DFT results

Compound, System, Theory, Remark, Result
"AlN(10-10), with one NH2 on each top Al and one H on each top N", "Si atom (in Cl3Si; bonded to 3 Cl, and to 2 N of the surface) of the adsorbed product of the step N-H* + SiCl4 → N-SiCl3* + HCl, coverage 1.08 per nm²", r²SCAN ΔSCF on r²SCAN+rVV10 geometries, "its lab check passed, but had no case like this; the product may have lower forms", "Si 2p3/2 BE (vs. E_vac of the adsorbate-free surface, one-point calibration to experiment) 106.38 eV"
bare Si0.5Ge0.5(100) in the p(2×2) buckled-dimer reconstruction, "surface Si atom (bonded to Si and Ge, and to 2 O of the adsorbate; 2.8 Å below the adsorbate-free surface's top heavy atom; one of 2 alike) beside reacted O3 (split into 3 × O (on Si)), surface concentration Γ = 0.82 nm⁻²", r²SCAN ΔSCF on r²SCAN+rVV10 geometries, one random arrangement of the alloy; other products may be lower, "Si 2p3/2 BE (vs. E_vac of the adsorbate-free surface, one-point calibration to experiment) 105.60 eV; Si 2p3/2 binding energy shift relative to the substrate peak 1.39 eV; initial-state contribution to the Si 2p3/2 core-level shift relative to the substrate peak 0.66 eV; ΔBE_final(Si 2p3/2) vs. substrate peak 0.73 eV"